First-principles data

| Crystal | Symmetry | Theory | Remark | Result |
|---|---|---|---|---|
| MgCd2HgTe4 | P3m1 | PBEsol | - | lowest ω_opt(Γ) (< 0 if imaginary) 19.48 cm⁻¹ |
| SrMg2H6 | P-31m | PBEsol | - | lowest ω_opt(Γ) (< 0 if imaginary) 64.31 cm⁻¹; average ε_∞ 3.796; zero-frequency electronic refractive index (directional average) 1.948; linear birefringence (e-ray index minus o-ray index) -0.052 |
| BaSrPdAl | R3m | PET-OMat-S (machine-learned potential) | - | lowest ω_opt(Γ) (< 0 if imaginary) 48.72 cm⁻¹ |
| lithium hexafluoroplumbate | P-31m | PBEsol | - | lowest ω_opt(Γ) (< 0 if imaginary) 130.4 cm⁻¹ |
| Al5P3As2 | C2 | PET-MAD-S 1.6 (machine-learned potential) | - | lowest ω_opt(Γ) (< 0 if imaginary) 132.0 cm⁻¹ |
| CsLi2Sb | Pmmn | PET-MAD-S 1.6 (machine-learned potential) | - | lowest ω_opt(Γ) (< 0 if imaginary) 38.21 cm⁻¹ |
| CoAg3Cu2 | C2/m | r²SCAN | - | lowest ω_opt(Γ) (< 0 if imaginary) -40.89 cm⁻¹ |
| RaMnSbF | P4/nmm | PBEsol | not the ground state | lowest ω_opt(Γ) (< 0 if imaginary) 40.54 cm⁻¹ |
| CsNaCd2Sb2 | P-3m1 | PBEsol | - | lowest ω_opt(Γ) (< 0 if imaginary) 45.28 cm⁻¹ |
| NbWMo2 | F-43m | MACE-MPA-0 (machine-learned potential) | - | lowest ω_opt(Γ) (< 0 if imaginary) 177.7 cm⁻¹ |
| CdGeTeO6 | P312 | PBEsol | - | lowest ω_opt(Γ) (< 0 if imaginary) 120.8 cm⁻¹ |
| WMn2Si | Fm-3m | PET-OMat-S (machine-learned potential) | - | lowest ω_opt(Γ) (< 0 if imaginary) 178.9 cm⁻¹ |